Calculated properties

Q: What does HSE give for a two-dimensional (2D) nanosheet of ordered W₀.₅Mo₀.₅O₃ (in-plane strain: +1.6%, biaxial)?
A: The electron effective mass m* is 0.66 mₑ.

Q: What does HSE give for CdHg₂ZnTe₄ in I4̄, No. 82 (+1.6% (001) biaxial strain) (remark: doubtful: two programs disagree under PBEsol)?
A: The computed bandgap is 0.70 eV.

Task: estimate the GGA-PBEsol result for KAuCdS₂ in P2/c, No. 13 (under uniaxial strain of +1% in the [100] direction).
Answer: electron effective mass m* 0.41 mₑ

Q: What does HSE give for AlCoAg₁₄ in Cmmm, No. 65 (remark: doubtful: it includes the strain energy of another functional's geometry)?
A: The formation energy is 0.02 eV atom⁻¹.

Task: estimate the vdW-DF-C09 result for Y6AsBi3Sb2 in C2 (-1.5% uniaxial strain along [100]).
Answer: density of states within about 0.4 eV of the Fermi energy 0.174 states/eV per atom

Task: estimate the HSE result for TlIrS₂ in P6₃/mmc, No. 194.
Answer: lowest optical-branch frequency at the BZ center (negative for an imaginary mode) 24.25 cm-1

Q: What does GGA-PBEsol give for Nb₃W₂Mo₃ in Immm, No. 71?
A: The lowest optical-branch frequency at the BZ center (negative for an imaginary mode) is 96.72 cm-1.

Q: What does GGA-PBEsol give for Zn₂OS in I4̄2d, No. 122?
A: The formation energy is -1.10 eV atom⁻¹.

Task: estimate the MGGAC result for KCuC₂ in P4/mmm, No. 123 (remark: doubtful).
Answer: directionally averaged hole effective mass (harmonic mean) 1.126 mₑ

Q: What does optB88-vdW give for Zr₅C₄O in R3̄m, No. 166 (remark: doubtful: it includes the strain energy of another functional's geometry)?
A: The formation energy is -1.42 eV atom⁻¹.

Q: What does MACE-MPA-0 (machine-learned potential) give for ordered MnSe₀.₂Te₀.₈ in I4̄m2, No. 119 (remark: not the ground state)?
A: The atomic volume is 31.7 Å³/atom.

Task: estimate the optB88-vdW result for SnBiSe3 in R-3 (+0.8% biaxial strain in the (0001) plane) (remark: doubtful: the gap is so narrow that the bands may be crossed or inverted).
Answer: computed minimum direct band gap 0.093 eV

Q: What does r²SCAN give for CrAsS2 in C2/m?
A: The computed bandgap is 0.00 eV.

Q: What does r2SCANh give for Na₂SnBrI₃ in I4mm, No. 107?
A: The computed bandgap is 1.63 eV.

Task: estimate the HSE06+BSE result for Zr2HfS2Se4 in P3m1 (-1.5% biaxial strain in the (0001) plane).
Answer: median optical transition energy E_med 2.707 eV

Task: estimate the PET-OMat-S (machine-learned potential) result for Sc₂IrCo in Fm3̄m, No. 225.
Answer: atomic volume 16.1 Å³/atom